DFT results

Crystal & Space group & System & Method & Remark & Result \\
\hline
gas-phase reaction MoCp(allyl)(CO)2 → MoCp(CO)2 + allyl & - & - & ωB97M(2)//PBE0-D3(BJ) & not checked against measurements; a ground state's spin is unsure & bond dissociation enthalpy at 298 K 361.9 kJ/mol \\
monoclinic HfO2 & P21/c & Sn on Hf's site next to interstitial O, charge +2, C1 symmetry, local vibrational mode: the only one & RPBE at r2SCAN's lattice & its lab check passed, but had no case like this; may lie within the host's longitudinal optical band & harmonic wavenumber 791 cm-1 \\
a-GaZnO (Ga:Zn = 1:1) & - & H atom (neighbours Zn at 1.79 Å (which has 4 O), Zn at 1.90 Å (3 O), Zn at 2.21 Å (4 O); nearest O at 2.42 and 2.47 Å) with the most spin in its sphere at interstitial H (charge 0; as H on metal; nearest metals Zn at 1.8 Å, Zn at 1.9 Å, Zn at 2.2 Å, Zn at 2.6 Å and Zn at 2.8 Å) & LAK on r2SCAN geometries & a learned potential made the glass; the structure isn't a minimum in HSE06; this form is never the stable one in HSE06 & net s spin on the atom (in its PAW sphere) 0.183 electrons \\
polar Pca2₁ phase of HfO$_{2}$ with 3.12 cat.% Mg and compensating vacancies on 1.56% of O sites & - & zero stress, single Hf$_{31}$MgO$_{63}$ SQS, homogeneous polarization switching via Pbcm, O ions crossing the cation planes & HSE06 on r2SCAN+rVV10 geometries & - & calculated band gap (at the transition state) 5.0 eV \\
reaction Mo(N(CH3)2)4* → Mo(CH3NCH2)(N(CH3)2)3* + H* on Mo(111) & - & - & RPBE//rev-vdW-DF2 & this method puts whole depositions too far uphill & reaction energy (each species adsorbed separately) -0.78 eV \\
AlHMe2 adsorbed on fluorinated α-Al2O3(0001), with 15.3 bridging F per nm² & - & intact molecule, surface coverage 0.73 nm^-2 & r2SCAN+rVV10 & - & net Bader charge on the adsorbate 0.04 e; vacuum level shift on adsorption 0.16 eV \\
amorphous In-Zn oxide (In:Zn = 2:1) & - & O atom (of a hydroxyl; neighbours Zn at 2.08 Å (which has 5 O), In at 2.24 Å (5 O), Zn at 2.26 Å (5 O); H at 0.980 Å; 0.98 Å from the defect) at interstitial H (charge -1; as a hydroxyl; nearest metals Zn at 2.5 Å, Zn at 2.6 Å, In at 2.6 Å, In at 2.6 Å and In at 2.8 Å) & DFT-r2SCAN & such values missed their lab check; a learned potential made the glass; it may ionize in a larger cell; metals trap two of the electrons, and in HSE06 such forms are almost never as stable as charge +1; includes a lasting rearrangement of the glass & quadrupole coupling C_Q of ¹⁷O -4.82 MHz; field-gradient asymmetry η 0.53 \\
Mo3Si & Pm-3n & free-standing 0.67 nm thick (100) film, 5 atomic layers, both faces Mo/Si-terminated, 300 K, current along the less conductive in-plane <100> axis & PBEsol + non-self-consistent spin-orbit coupling on rescaled r2SCAN geometries & not checked against measurements & ballistic conductance per width 5.95 G₀/nm; ballistic conductance per cross-sectional area 0.690 ×10¹⁵ S/m²; ratio to the bulk's ballistic conductance per area 0.857; ratio to the bulk's conductivity (at the same constant relaxation time) 0.557 \\
gas-phase electron–MnCl$_{3}$ collision process yielding the MnCl$_{2}$⁺ fragment ion, a neutral Cl atom and 2 free electrons & - & - & B2GP-PLYP-D3(BJ)//ωB97X-D3(BJ) & not checked against measurements; spin-contaminated & thermochemical threshold energy at 0 K 12.45 eV \\
one molecule of O$_{2}$ on freestanding holey graphene with one carbon hexagon removed and the 6 C atoms bordering the hole exchanged for N & - & - & rev-vdW-DF2 on r2SCAN+rVV10 geometries & r2SCAN+rVV10 missed its lab check on the few such cases measured; one such state, which may not be the lowest & energy relative to the free gas (dissociated and chemisorbed) -0.173 eV \\
clean tungsten (110) surface & - & reaction MoCl5 → MoCl4* + Cl* at a full inhibitor layer of diethyl disulfide (bound by Et2S2 → 2 C2H5S*; 2.7 per nm²), less one molecule per cell,, 1.48 nm² supercell & r2SCAN+rVV10 & not checked against measurements; from a constrained structure, not a true saddle; the inhibitors move aside, over an unknown barrier & transition-state energy (relative to the separated reactants) -6.28 eV; activation barrier (from the adsorbed state) 0.53 eV; shift of the transition-state energy by the inhibitor (inhibited less uninhibited surface, each at its best site) 0.48 eV \\
surface reaction NH$_{2}$NH_ads → NH$_{2}$N_ads + H_ads on TiN(100), N/Ti termination & - & - & optB88-vdW//rev-vdW-DF2 & the same calculation in rev-vdW-DF2 missed its lab check & activation barrier from the adsorbed reactant 1.54 eV \\
gas-phase dissociation TaCl3(NEtMe)⁻ → TaCl2(NEtMe) + Cl⁻ & - & - & ωB97M-V//ωB97X-D3(BJ) & not checked against measurements; a ground state's spin is unsure; spin-contaminated & dissociation energy at 0 K 2.15 eV \\
zinc-blende SiGe & F-43m & Hf on Si's site, an ordered alloy, in its lowest form at each charge & DFT-r2SCAN & not checked against measurements & relaxation volume (charge 0) 15.1 Å³; slope of the formation energy with tensile biaxial strain in the (001) plane (charge 0) -103 meV/%; slope of the formation energy with tensile strain under uniaxial stress along [110] (charge 0) -50 meV/% \\
gaseous SeCl(SMe) & - & name: chloro(methanethiolato)selenium & binary-encounter-Bethe (BEB) theory on Hartree-Fock orbitals with an ωB97M-V threshold & not checked against measurements & total electron-impact ionization cross section at 70 eV 13.5 Å²; total electron-impact ionization cross section at 100 eV 12.8 Å²; total electron-impact ionization cross section at 200 eV 9.68 Å²; total electron-impact ionization cross section at 500 eV 5.48 Å²; total electron-impact ionization cross section at 1000 eV 3.27 Å² \\
gaseous In(CH2tBu)Cl2⁻ & - & doublet, anion of: dichloro(neopentyl)indium & ωB97X-D3(BJ) & - & zero-point energy 4.111 eV \\
isolated Al⁰–K⁰ atom pair & - & Φ = V/V$_{C}$, with V$_{C}$ the bare-nucleus Coulomb repulsion, lowest electronic state found & scalar-relativistic r2SCAN & not checked against measurements & screening function (0.125 Å apart) 0.431; screening function (0.15 Å apart) 0.377; screening function (0.2 Å apart) 0.290; screening function (0.25 Å apart) 0.228; screening function (0.3 Å apart) 0.185; screening function (0.35 Å apart) 0.156 \\
near-interface Si dangling bond with three C back-bonds at SiO$_{2}$/4H-SiC(11$\bar{2}$0) & - & 0.8 Å into the 4H-SiC from interface 2, total charge +1, reaction: Si-H + H on an anion → bare Si + H2 & HISS + transition-state theory with a kT/h prefactor & one path at one site in one model; the H2 is bound to the site; the same calculation in HSE06 missed its lab check & log10 of the zero-point-corrected forward rate per second (at 125 °C) 0.0; log10 of the zero-point-corrected forward rate per second (at 400 °C) 5.5; log10 of the zero-point-corrected reverse rate per second (at 125 °C) 10.7; log10 of the zero-point-corrected reverse rate per second (at 400 °C) 11.8 \\
Se-site Ga in free-standing GaSe single layer & - & - & DFT-HSE06 & such sites, shapes and spins missed their lab check & net spin moment (charge +2) 1 μB; net spin moment (charge +1) 2 μB; net spin moment (charge 0) 1 μB; net spin moment (charge -1) 0.0 μB \\
reaction of TaBr$_{5}$ with SiH$_{4}$ to form Ta(SiH$_{3}$)Br$_{4}$ and HBr in the gas phase & - & - & transition-state theory with Eckart tunneling on ωB97M-V//ωB97X-D3(BJ) & not checked against measurements & log10 of the reaction probability per collision (100 °C, high-pressure limit) -22.0; log10 of the reaction probability per collision (200 °C, high-pressure limit) -18.0; log10 of the reaction probability per collision (300 °C, high-pressure limit) -15.4; log10 of the reaction probability per collision (400 °C, high-pressure limit) -13.5 \\
amorphous indium gallium zinc oxide with an atomic ratio of In:Ga:Zn = 4:1:1 & - & O atom (neighbours In at 2.05 Å (which has 5 O), In at 2.08 Å (6 O), In at 2.11 Å (6 O)), pristine structure from quench run 3, 1 eV line broadening, absolute energy scale set by the measured peak of ZnO & LAK with a full core hole on r2SCAN geometries & such values missed their lab check; a learned potential made the glass & onset of the O K-edge absorption (where the cross-section reaches 0.25 Mb) 531.44 eV; centroid of the O K-edge absorption (over 528 to 548 eV) 538.15 eV; peak energy of the O K-edge absorption (1st of 2 peaks) 533.2 eV; peak energy of the O K-edge absorption (2nd of 2 peaks) 536.8 eV \\
a-InGaZnO$_{4}$ model prepared by cooling at 270 K/ps & - & In atom (neighbours O at 2.04, 2.05, 2.06 and 2.11 Å; nearest metal Zn at 3.11 Å; 4.25 Å from the defect) at an O vacancy (charge +1; the missing O was bonded to 2 In and 1 Ga; nearest metals Ga at 1.3 Å, In at 2.3 Å, In at 3.0 Å, Zn at 3.1 Å and Zn at 3.6 Å) & DFT-r2SCAN & not checked against measurements; a learned potential made the glass; it may ionize in a larger cell; this method's Ga and In couplings were 30 to 70% too small in two measured radicals; the isotropic part lacks core polarization; this form is never the stable one in HSE06 & isotropic ¹¹⁵In hyperfine coupling 168 MHz; principal ¹¹⁵In hyperfine value (smallest in size) 165 MHz; principal ¹¹⁵In hyperfine value (middle in size) 166 MHz; principal ¹¹⁵In hyperfine value (largest in size) 172 MHz \\
orthorhombic zirconium oxide ZrO$_{2}$ & Pca2$_{1}$ & Ba atom occupying a Zr lattice site ($\mathrm{Ba_{Zr}}$) & r2SCAN with HSE06 band edges + a polaron self-interaction correction & the host's gap may be too narrow; the carriers probably lie mostly on the host's atoms & transition level above valence band (-1/-2) 1.49 eV; transition level below conduction band (-1/-2) 4.01 eV \\
clean ruthenium (0001) surface & - & reaction Ru(tmm)(CO)3 → Ru(tmm)(CO)3* (between the inhibitors; Ru(tmm)(CO)3 = tricarbonyl(trimethylenemethane)ruthenium) at a full inhibitor layer of 1,2,4-triazole (bound by triazole → C2H3N3*; 3.8 per nm²), less one molecule per cell,, 1.57 nm² surface unit cell, gas-phase pressure of 10 Pa & transition-state theory on r2SCAN+rVV10 & not checked against measurements; from a constrained structure, not a true saddle; the inhibitors move aside, over an unknown barrier; the top may be a constrained point on the way into the layer; with estimated vibrations & log10 of the prefactor of the reaction from the adsorbed state in s⁻¹ (250 °C) 12.8; log10 of the rate constant of the reaction from the adsorbed state in s⁻¹ (250 °C) 12.1 \\